{"formula": "wurtzite GaN", "sg": "P63mc", "case": "Fe on Ga's site next to S on N's site, charge 0, spin 2, about Cs symmetry, nucleus: N with 4 Ga at 1.96 to 1.97 Å, 2.8 Å from the atom with the most spin", "xc": "HSE06", "¹⁴N A-tensor eigenvalue of smallest magnitude [MHz]": 2.67, "¹⁴N A-tensor eigenvalue of intermediate magnitude [MHz]": 2.70, "largest-magnitude principal value of the ¹⁴N hyperfine tensor [MHz]": 3.99, "core contribution to A_iso(¹⁴N) [MHz]": -0.23}